beta-MoSi2, S incorporated on the Si sublattice, 1 in 18 by r²SCAN => lattice constant a 4.593 Å, lattice constant c 6.605 Å, mean distance from the doped site to its 10 nearest neighbours 2.646 Å, change in volume per atom 0.854 %